DFT results

Calculations on Mg diffusing along a symmetric Σ5 (310)[001] tilt boundary in BCC molybdenum with PBEsol (remark: the same calculation in r2SCAN missed its lab check) yield an energy change on segregation from the lowest-energy site in bulk Mo (negative if energetically favourable) of -0.19 eV.